First-principles data

At the transition-state theory on optB88-vdW//r2SCAN+rVV10 (no better than guessing on published processes) level, the initial uptake of HfCl4 after the inhibitor diethyl sulfide (100 Pa; a full layer wherever it stays) on bare Cu(111) vs. a-SiO₂ (4.1 OH/nm²) (precursor supplied at 10 Pa) (remark: r2SCAN+rVV10 missed its lab check on sticking probabilities; first steps on ideal surfaces, not a film's selectivity; one patch of a glass that a learned potential made; the limits are for a further step that takes 1 s or no time; the slab has a lower form; this approach missed its lab check on selectivity; uptake on Cu(111) is rough) shows a lower limit of log10 of the uptake-rate ratio Cu(111)/SiO₂ at 150 °C of -8.1, a lower limit of log10 of the uptake-rate ratio Cu(111)/SiO₂ at 250 °C of -9.6, a lower limit of log10 of the uptake-rate ratio Cu(111)/SiO₂ at 350 °C of -10.5, an upper estimate of log10 of the uptake rate on Cu(111) relative to SiO₂ at 150 °C of 0.0, an upper estimate of log10 of the uptake rate on Cu(111) relative to SiO₂ at 250 °C of 0.0 and an upper estimate of log10 of the uptake rate on Cu(111) relative to SiO₂ at 350 °C of 0.0.